Crystal, Space group, Theory, Result, measured
PdSnF8, I4/mmm, r2SCAN+rVV10, calculated band gap 0.34 eV, -
GdNi5, P6/mmm, r2SCAN, calculated band gap 0.00 eV, -
cadmium indium telluride, R-3m, r2SCAN+rVV10, calculated minimum direct band gap 0.39 eV, "CdIn2Te4 (I-4): smallest direct gap 1.25 eV (293 K, unpolarized, optical absorption)"
Ba4Mo9S22, Cm, r2SCAN+rVV10, net magnetic moment μ 0.00 μ_B/atom, -